## bare Co(0001) surface, ordered monolayer of the carboxylic acid C19H38O2 (R-COOH → RCOO* + ½ H2, R = octadecyl), 4.76 molecules per square nanometre, with 1 in the computational cell
r2SCAN+rVV10 on rev-vdW-DF2 geometries results
remark: not checked against measurements; uncertain by about 0.2 μB
coating-induced spin moment change of the ferromagnetic slab: 0.2 μB per molecule

## the reaction HCOOH* → HCO* + OH* on Rh(111) precovered with 1.9 acac per nm², 1.57 nm² cell, acac: acetylacetonate
r2SCAN+rVV10//rev-vdW-DF2 results
remark: the same calculation in rev-vdW-DF2 missed its lab check on clean surfaces' barriers; the slab's lower magnetic state isn't used; the clean surface's value is doubtful; the clean surface's cell may differ in width
transition-state destabilization relative to the clean surface, both energies referenced to the gas (positive = less stable): -0.19 eV

## orthorhombic TiSi [Pnma], Co on the Ti site (Co_Ti)
PBEsol on r2SCAN geometries results
remark: not checked against measurements
dissolution energy of Co with elemental bulk Co and Ti as reference states: 2.31 eV

## near-interface Ge dangling bond with two O and one Ge back-bonds at GeO2 on Ge(001) (model 2), 1.1 Å into the amorphous GeO2 from interface 1, total charge 0, reaction: Ge-H → H in one of that atom's back bonds
HISS + transition-state theory with a kT/h prefactor results
remark: one path at one site in one model; the bonds that change differ from those named; not checked against measurements
log10(k_forward [s⁻¹]), ZPE included, at 125 °C: -13.5
log10(k_forward [s⁻¹]), ZPE included, at 400 °C: -2.5
decadic logarithm of the ZPVE-corrected rate constant of the reverse reaction in s⁻¹ at 125 °C: -2.6
decadic logarithm of the ZPVE-corrected rate constant of the reverse reaction in s⁻¹ at 400 °C: 4.0

## the reaction Ta(CH3OH)(CH3O)4(NH2)* → Ta(CH3O)4(NH2)* + CH3OH* on N-terminated ε-TaN(10-11)
harmonic transition-state theory on optB88-vdW//rev-vdW-DF2 results
remark: the same calculation in rev-vdW-DF2 missed its lab check on barriers
log10 of the forward rate constant in s⁻¹ at 200 °C: 9.2
log10 of the forward rate constant in s⁻¹ at 300 °C: 9.7
log10 of the forward rate constant in s⁻¹ at 400 °C: 10.0

## 4-atom Sb nanocluster on the (101) face of α-cristobalite SiO2 carrying 2.4 Me3SiO groups/nm² and 2.4 OH groups/nm², lowest-lying isomer found, unreacted with the support
HSE06+D3(BJ)//r2SCAN+rVV10 results
remark: the same calculation in r2SCAN+rVV10 missed its lab check; an atom lies within the surface; may include a change of the surface itself; includes the cost of raising sunken adatoms to the surface
−E_form per atom of the adsorbed cluster, relative to isolated adatoms (positive = stable): 2.07 eV

## WSe2, recoiling Se atom, 2H polytype, bonded to 3 W, 150-atom cell at 0 K, at r2SCAN+rVV10's lattice, kicked along [0.7 0.3 -1 0.48], 31° from pointing at a bonded neighbour, on a line that passes 0.9 Å from the Se atom 4.6 Å ahead, one trajectory after a recoil of 67.5 eV
r2SCAN molecular dynamics results
excess potential energy over the defect-free crystal at t = 698.21 fs: 39.16 eV
excess potential energy over the defect-free crystal at t = 1039.66 fs: 26.28 eV
excess potential energy over the defect-free crystal at t = 1561.57 fs: 23.76 eV

## subsurface interstitial F under the Mo(100) surface, 1.3 F atoms/nm², most stable site 2.15 to 4.3 Å deep
rev-vdW-DF2 results
largest host-lattice atomic displacement u_max: 0.41 angstrom
host-lattice distortion energy E_dist: 2.07 eV

## Si0.75Ge0.25(001)-2×1 (clean), band of the bend of SiH bonded to two Cl and Si (the higher in wavenumber of 2 such; one mode per cell) at the reacting site after the step SiH2Cl2(g) → SiHCl2* + H* (at the two atoms of one dimer (bare Si and bare Si)), computational cell 2.4 nm² in area
PBEsol results
remark: not checked against measurements; the product may have lower forms
IR band intensity per simulation cell (electric field along the surface normal): 0.2 km/mol

## 3C-GaP, Ag on the Ga site (Ag_Ga), μ_tot(q = -1) = 1 μB, μ_tot(q = -2) = 0 μB
HSE06 results
remark: from an extrapolated curve; such barriers missed their lab check, and real ones can be far lower
classical hole-capture energy barrier from the crossing of the configuration-coordinate curves, initial charge -2: 1.04 eV

## the reaction Ru(C2H5)Cl(CO)3* → RuCl(CO)3* + C2H5* on Al/Ru-terminated RuAl(110)
harmonic transition-state theory on rev-vdW-DF2 results
remark: this method missed its lab check on barriers
common logarithm of the rate constant of the back reaction in s⁻¹ per site, at 300 °C and unit coverages: -2.8

## La atom occupying an Ta site in amorphous TaB2, mean of the per-site values
RPBE on r2SCAN geometries results
remark: not checked against measurements; a learned potential made the glass; other atoms move most in some hops; only 2 sites gave a value; sites were chosen for an easy hop of the host's atom
hopping barrier to a neighbouring vacant Ta site: 0.97 eV